DFT results

compound, case, functional, remark, result
Ru(acac)(CO) adsorbed on the Ru(10-11) surface, acac: acetylacetonate, rev-vdW-DF2, this method missed its lab check, formation energy w.r.t. Ru(s) + CH4(g) + H2O(g) + H2(g) 4.56 eV
Mo(CO)2(NO) adsorbed on Mo(110), -, rev-vdW-DF2, "this method missed its lab check; some starts fell apart, so it may be short-lived", "reaction energy of formation from solid molybdenum and the gases CH4, H2O, NH3 and H2 2.33 eV"